Compound; Space group; Functional; Result
HfNb2N; P4/nmm; r²SCAN; density of states within about 0.2 eV of the Fermi level 0.747 states/eV per atom
CaAgCu4; #216; GGA-PBEsol; resistivity at 300 K 10 μΩ cm